Calculated properties

Task: estimate the PBEsol+SOC result for the InMoO4(001) surface [#14] (3.6 Å thin film).
Answer: net magnetic moment μ 0.17 μB/atom

Q: What does r2SCAN give for the γ-FeLiO2(001) surface (8.1 Å thin film)?
A: The net magnetic moment μ is 1.23 μB/atom.